Crystal, Space group, System, Theory, Substitution energy E_sub [eV]
InGeO₃, "P-31m, trigonal", "substitutional tin on the germanium site (SnGe), 1 of 6 replaced", GGA-PBEsol, 0.59